Computed values

[PBEsol] (112̄0)-oriented BaMg₂Ag₄Zn surface (space group R3̄m), 11.5 Å film: work function Φ = 3.48 eV
[r²SCAN] Mg₄Ag₃In (space group P4/mmm), Ga substitutional on In (GaIn), 1 in 4: substitutional energy = -0.01 eV
[HSE12] MgGa2Se3Te (space group C2): theoretical energy band gap = 2.61 eV
[SCAN+rVV10] KN₃ (potassium azide) (space group R3̄m), (112̄0) facet, 4.1 Å film: E_vac − E_CBM = 0.78 eV
[HSE06] TaNbWAl₉ (space group Fmm2): electronic DOS in a window of about ±0.4 eV centered on the Fermi energy = 0.248 states/eV per atom
[r²SCAN] (101)-oriented RuPt₅ surface (space group P4/mmm), 8.0 Å film: mean distance to the closest neighbouring atom = 2.651 Å, distance between the top and bottom atomic planes of the slab = 6.931 Å, minimum distance between any two atoms = 2.617 Å
[BEEF-vdW] LaIrSiN (space group P4/nmm), Ga substituting for Si, 1 in 8: electronic DOS in a window of about ±0.4 eV centered on the Fermi energy = 0.353 states/eV per atom
[HSE06] YB (space group R-3m), neutral B vacancy, 28-atom cell, B-rich (remark: doubtful: it includes the strain energy of another functional's geometry): defect formation energy = 2.27 eV
[TPSS] Co₃Sn₇ (space group Im3̄m), neutral vacancy on the Sn sublattice (VSn) (7-fold site), 40-atom cell, Co-rich (remark: doubtful: it includes the strain energy of another functional's geometry): defect formation energy = -0.12 eV
[PBEsol] HfFe₄Al (space group F4̄3m), vanadium substitutional on Hf, 1 in 4 (remark: doubtful): substitutional energy = 1.05 eV
[HSE06] ZnTe (space group F-43m), V substituting for Zn, 1 in 16: theoretical HOMO-LUMO gap = 1.221 eV, net μ_spin per cell = 3 Bohr magnetons, largest atomic spin magnetic moment = 2.618 Bohr magnetons
[HSE06] (101̄0)-oriented YSc₂S₃ surface (space group P3̄m1), 9.6 Å film: electronic DOS in a window of about ±0.2 eV centered on the Fermi energy = 0.400 states/eV per atom
[r2SCAN+SOC] (010)-oriented ZrTi₄Ir surface (space group C2/m), 6.7 Å film: electronic DOS in a window of about ±0.2 eV centered on the Fermi energy = 1.457 states/eV per atom
[SCAN+rVV10] Zn2TaN3 (space group Cmc21), (100) surface, 14.6 Å film: E_vac − E_CBM = 3.17 eV
[r2SCAN-L] In₂AlTe₄ (space group I4̄2m) (remark: doubtful: it relaxed to a cell whose proportions differ from the given one's by over 8%): electronic DOS in a window of about ±0.4 eV centered on the Fermi energy = 0.333 states/eV per atom
[PBEsol] MgPt5Ag2 (space group I4/mmm), (100) surface, 9.8 Å film: electronic DOS in a window of about ±0.2 eV centered on the Fermi energy = 0.738 states/eV per atom
[r²SCAN] (101̄0)-oriented ScAg₃Zn₂ surface (space group P6₃/mmc), 7.7 Å film: work function Φ = 4.20 eV
[PBEsol] (100)-oriented ScInZnSe₃ surface (space group P2₁/m), 14.6 Å film: E_vac − E_CBM = 4.04 eV
[GW (G0W0@PBEsol)] (112̄0)-oriented RbSbTe₂ surface (space group R3m), 4.4 Å film: theoretical E_g (direct) = 3.154 eV
[vdW-DF3-opt2] (010)-oriented NiCu₂Al₂ surface (space group Cm), 5.3 Å film (remark: doubtful: it includes the strain energy of another functional's geometry): surface energy γ = 1.91 J m-2
[r²SCAN] willemite-type zinc germanate, Bi substitutional on Ge (BiGe), 1 in 6: net μ_spin per cell = 1 Bohr magnetons, largest atomic spin magnetic moment = 0.291 Bohr magnetons
[r2SCAN+SOC] (110)-oriented TaPt₅ surface (space group C2/m), 14.1 Å film: work function Φ = 5.34 eV
[PBEsol] HfZrGa2 (space group I-4m2), (100) surface, 9.6 Å film: work function Φ = 3.94 eV
[PBEsol] MgZrSe2 (space group P63/mmc): electron effective mass = 0.57 mₑ
[PBEsol] HoAgTe₂ (space group P4̄2₁m): volume per atom = 28.3 Å³/atom
[r2SCAN+SOC] NbPt4Pd2 (space group C2/m): enthalpy of formation = -0.39 eV per atom
[PBEsol] Ca₂Zn₇Al (space group P4̄m2), La substitutional on Ca (LaCa), 1 in 8: substitutional energy = -0.61 eV
[HISS] NbRu₂Al (space group Fm3̄m), Bi substitutional on Nb (BiNb), 1 in 8: electronic DOS in a window of about ±0.4 eV centered on the Fermi energy = 0.010 states/eV per atom
[r²SCAN] GdCr2Si2 (space group I4/mmm): magnetization M = 2.70 Bohr magnetons per atom
[r²SCAN] Zr₂IrCo₃ (space group R3̄m), Cu substitutional on Ir (CuIr), 1 in 4: electronic DOS in a window of about ±0.4 eV centered on the Fermi energy = 0.878 states/eV per atom, near-E_F spin polarization = -14.34 %, largest atomic spin magnetic moment = 1.572 Bohr magnetons
[r²SCAN] TiPtAuCu (space group I4̄m2): average v_F = 1.688 10⁵ m/s
[HSE12] CoAlSi (space group F4̄3m), Ga substitutional on Co (GaCo), 1 in 8: electronic DOS in a window of about ±0.4 eV centered on the Fermi energy = 0.361 states/eV per atom